First-principles data

Task: estimate the r²SCAN+U result for CuMn2O4 (space group Imma).
Answer: net spin moment 1.00 μB/atom

Task: estimate the r2SCAN meta-GGA result for Ag2BeO4Si (space group Pc).
Answer: net spin moment 0.00 μB/atom

Q: What does HSE06 hybrid DFT give for Na2O7Ti3 (space group P21/m)?
A: The net spin moment is 0.00 μB/atom.

Q: What does r²SCAN+D4 give for Cl3Sc (space group P63/mmc)?
A: The net spin moment is 0.00 μB/atom.